{"compound": "HfZrO4", "space_group": "P-4m2", "system": "+3% biaxial strain in the (100) plane, other dimensions held", "method": "r²SCAN", "mean NN distance [Å]": 2.066, "shortest center-to-vertex distance in the Zr coordination polyhedron [Å]": 2.059, "maximum distance from Zr to its first-shell neighbors [Å]": 2.091}